Calculations on cubic scandium fluoride with PBE yield a computed smallest direct gap of 6.666 eV.